DFT results

According to r2SCAN, tetragonal Nb$_2$MoCo (110) in P4/mmm (6.7 Å thick film) (remark: doubtful: it includes the strain energy of another functional's geometry) has a surface energy of 2.6 J/m².